When a surface O atom (bonded to Si, and to Si of the adsorbate; 0.9 Å below the adsorbate-free surface's top heavy atom) beside reacted SiF4 (split into F3Si (on O) and F (on Si)) on dehydrated a-SiO2 (strained, exposed Si sites, 1.4 free OH nm⁻²) (surface concentration Γ = 0.69 nm⁻²) is calculated with r2SCAN on r2SCAN+rVV10 geometries (remark: one small patch, and a learned potential made the glass; the surface is metastable, as it has a lower form; other products may be lower), the Bader charge of O (ground state) is -1.62 e and the Bader charge of O (with the core hole, counting its charge) is -0.89 e.
We ran r2SCAN on r2SCAN+rVV10 geometries on a surface O atom (bonded to H and Hf, and to Ga of the adsorbate; donating an H bond to O; 1.3 Å below the adsorbate-free surface's top heavy atom) beside intact adsorbed GaEt3 on a-HfO2 with OH coverage of 6.7 nm⁻² (surface concentration Γ = 0.84 nm⁻²) (remark: one small patch, and a learned potential made the glass) and found that its Bader charge of O (ground state) is -1.33 e and its Bader charge of O (with the core hole, counting its charge) is -1.03 e.